Simulation summary

[a learned potential, on a structure that the potential relaxed and DFT didn't] Cu12Al4Si3 in I-43d: mean atomic volume of the structure optimised with a machine-learned potential and not with DFT = 12.53 Å³/atom, MLIP formation energy (MLIP-relaxed structure, no DFT relaxation) = -0.044 eV atom⁻¹, MLP-predicted formation energy with respect to competing phases for a structure relaxed by the MLP only, without DFT = 111 meV atom⁻¹
[a learned potential, on a structure that the potential relaxed and DFT didn't] magnesium nickel germanide (Mg4NiGe) in Cmce: mean atomic volume of the structure optimised with a machine-learned potential and not with DFT = 19.55 Å³/atom, MLIP formation energy (MLIP-relaxed structure, no DFT relaxation) = -0.196 eV atom⁻¹, MLP-predicted formation energy with respect to competing phases for a structure relaxed by the MLP only, without DFT = 45 meV atom⁻¹
[a learned potential, on a structure that the potential relaxed and DFT didn't] Al2Pt2GeO6H in P3m1: mean atomic volume of the structure optimised with a machine-learned potential and not with DFT = 10.01 Å³/atom, MLIP formation energy (MLIP-relaxed structure, no DFT relaxation) = -1.850 eV atom⁻¹, MLP-predicted formation energy with respect to competing phases for a structure relaxed by the MLP only, without DFT = 300 meV atom⁻¹
[a learned potential, on a structure that the potential relaxed and DFT didn't] Ho3Sc2Al4 in P63/mcm: mean atomic volume of the structure optimised with a machine-learned potential and not with DFT = 22.52 Å³/atom, MLIP formation energy (MLIP-relaxed structure, no DFT relaxation) = -0.384 eV atom⁻¹, MLP-predicted formation energy with respect to competing phases for a structure relaxed by the MLP only, without DFT = 42 meV atom⁻¹
[a learned potential, on a structure that the potential relaxed and DFT didn't] holmium magnesium ruthenium hydride (HoMgRuH6) in F-43m: mean atomic volume of the structure optimised with a machine-learned potential and not with DFT = 8.73 Å³/atom, MLIP formation energy (MLIP-relaxed structure, no DFT relaxation) = -0.437 eV atom⁻¹, MLP-predicted formation energy with respect to competing phases for a structure relaxed by the MLP only, without DFT = 41 meV atom⁻¹
[a learned potential, on a structure that the potential relaxed and DFT didn't] Nb2OF4 in Im-3m: mean atomic volume of the structure optimised with a machine-learned potential and not with DFT = 12.36 Å³/atom, MLIP formation energy (MLIP-relaxed structure, no DFT relaxation) = -2.619 eV atom⁻¹, MLP-predicted formation energy with respect to competing phases for a structure relaxed by the MLP only, without DFT = 271 meV atom⁻¹
[a learned potential, on a structure that the potential relaxed and DFT didn't] Ag4S5 in P3m1: mean atomic volume of the structure optimised with a machine-learned potential and not with DFT = 19.72 Å³/atom, MLIP formation energy (MLIP-relaxed structure, no DFT relaxation) = 0.383 eV atom⁻¹, MLP-predicted formation energy with respect to competing phases for a structure relaxed by the MLP only, without DFT = 432 meV atom⁻¹
[a learned potential, on a structure that the potential relaxed and DFT didn't] Sc3TeSe in R3m: mean atomic volume of the structure optimised with a machine-learned potential and not with DFT = 23.43 Å³/atom, MLIP formation energy (MLIP-relaxed structure, no DFT relaxation) = -1.162 eV atom⁻¹, MLP-predicted formation energy with respect to competing phases for a structure relaxed by the MLP only, without DFT = 108 meV atom⁻¹